Calculated properties

Ca₃PbCu₄As₄F₄ (I4mm) by PBEsol (remark: doubtful: the cell and its end members may not have kept one structure) => ΔE_mix vs. P4/nmm CaCuAsF and P4/nmm PbCuAsF -8.514 meV per atom